Formula; Space group; System; Theory; Remark; Result
La3BiSe2; No. 164; (10-10) slab, film 11.4 angstroms in thickness; r²SCAN; -; "mean distance to the nearest neighbour 3.002 Å; distance between the film's outermost nuclei 9.908 Å; shortest distance between two atoms 2.894 Å"
Hf2Sn2PtSe10; Cm; sheet, 2 layers; r2SCAN+rVV10; -; "mean distance to the nearest neighbour 2.616 Å; height between the outermost atoms 9.490 Å; mean spacing of the layers 6.202 Å"
BiSeI; P21/m; sheet, 2 layers; HSE06+D3; -; "mean distance to the nearest neighbour 2.934 Å; height between the outermost atoms 10.94 Å; mean spacing of the layers 7.032 Å"
ZrWO4; No. 141; (110) slab, film 7.0 angstroms in thickness; r²SCAN; -; "mean distance to the nearest neighbour 2.022 Å; distance between the film's outermost nuclei 6.090 Å; shortest distance between two atoms 1.970 Å"
ScPd2In7; I4/mmm; (100) surface, 9.0 Å film; r²SCAN; -; "mean distance to the nearest neighbour 2.800 Å; distance between the film's outermost nuclei 7.513 Å; shortest distance between two atoms 2.602 Å"
Ni5Sn; No. 65; (100) slab, film 5.5 angstroms in thickness; GGA-PBEsol; -; "mean distance to the nearest neighbour 2.435 Å; distance between the film's outermost nuclei 4.100 Å; shortest distance between two atoms 2.355 Å"
V2TaNb2C5; C2/m; (100) surface, 13.3 Å film; r²SCAN; -; "mean distance to the nearest neighbour 2.051 Å; distance between the film's outermost nuclei 12.06 Å; shortest distance between two atoms 1.913 Å"
Ti2VN3; P21/m; (010) surface, 7.4 Å film; GGA-PBEsol; -; "mean distance to the nearest neighbour 1.969 Å; distance between the film's outermost nuclei 5.920 Å; shortest distance between two atoms 1.894 Å"
La3FeAl3Si2; P-62m; (10-10) surface, 6.1 Å film; r²SCAN; -; "mean distance to the nearest neighbour 2.766 Å; distance between the film's outermost nuclei 5.183 Å; shortest distance between two atoms 2.654 Å"
Y2Au2Bi; No. 127; (100) slab, film 11.8 angstroms in thickness; r²SCAN; -; "mean distance to the nearest neighbour 2.956 Å; distance between the film's outermost nuclei 10.25 Å; shortest distance between two atoms 2.847 Å"
HfTiSi; No. 129; (001) slab, film 14.5 angstroms in thickness; r²SCAN; -; "mean distance to the nearest neighbour 2.686 Å; distance between the film's outermost nuclei 11.97 Å; shortest distance between two atoms 2.658 Å"
Nb4CrN5; No. 87; (110) slab, film 9.7 angstroms in thickness; r²SCAN; -; "mean distance to the nearest neighbour 2.066 Å; distance between the film's outermost nuclei 8.755 Å; shortest distance between two atoms 1.983 Å"
TiNbMo2; No. 225; (110) slab, film 8.9 angstroms in thickness; r²SCAN; -; "mean distance to the nearest neighbour 2.682 Å; distance between the film's outermost nuclei 6.641 Å; shortest distance between two atoms 2.646 Å"
SrZnO2; Pnma; (100) surface, 14.5 Å film; HSE; -; "mean distance to the nearest neighbour 2.058 Å; distance between the film's outermost nuclei 15.42 Å; shortest distance between two atoms 1.818 Å"
YB2C; No. 55; (010) slab, film 10.2 angstroms in thickness; r²SCAN; -; "mean distance to the nearest neighbour 1.792 Å; distance between the film's outermost nuclei 9.626 Å; shortest distance between two atoms 1.471 Å"
B5P2AsSb2; No. 44; (010) slab, film 6.8 angstroms in thickness; r²SCAN; -; "mean distance to the nearest neighbour 2.019 Å; distance between the film's outermost nuclei 6.105 Å; shortest distance between two atoms 1.885 Å"
LaRhGe; No. 12; (001) slab, film 10.4 angstroms in thickness; r²SCAN; -; "mean distance to the nearest neighbour 2.531 Å; distance between the film's outermost nuclei 8.309 Å; shortest distance between two atoms 2.457 Å"
ScInTe2; -; film, in (10-10) orientation,, slab thickness of about 11 Å, indexed in the ordered cell, In atoms nearest the surface replaced with Ag; GGA-PBEsol; -; "mean distance to the nearest neighbour 2.825 Å; height between the outermost atoms 10.02 Å; distance from a replaced site to the nearest atom of the rest of the film 2.743 Å"
Fe2TlSe2; I4/mmm; (100) surface, 3.6 Å film; GGA-PBEsol; -; "mean distance to the nearest neighbour 2.499 Å; distance between the film's outermost nuclei 2.082 Å; shortest distance between two atoms 2.297 Å"
La2FeSnO6; No. 148; (11-20) slab, film 11.6 angstroms in thickness; r²SCAN; not the ground state; "mean distance to the nearest neighbour 2.060 Å; distance between the film's outermost nuclei 10.80 Å; shortest distance between two atoms 1.876 Å"
Ag2Zn8Ga; No. 12; (100) slab, film 13.4 angstroms in thickness; r²SCAN; -; "mean distance to the nearest neighbour 2.655 Å; distance between the film's outermost nuclei 12.37 Å; shortest distance between two atoms 2.594 Å"
PuIr2Si2; No. 129; (100) slab, film 8.2 angstroms in thickness; GGA-PBEsol; not the ground state; "mean distance to the nearest neighbour 2.506 Å; distance between the film's outermost nuclei 6.304 Å; shortest distance between two atoms 2.359 Å"
ZnVO3; P-1; (001) surface, 5.0 Å film; HSE; -; "mean distance to the nearest neighbour 1.796 Å; distance between the film's outermost nuclei 3.594 Å; shortest distance between two atoms 1.659 Å"
ordered Ta0.25Nb0.75Ru; No. 123; (110) slab, film 6.4 angstroms in thickness; r²SCAN; -; "mean distance to the nearest neighbour 2.650 Å; distance between the film's outermost nuclei 4.557 Å; shortest distance between two atoms 2.601 Å"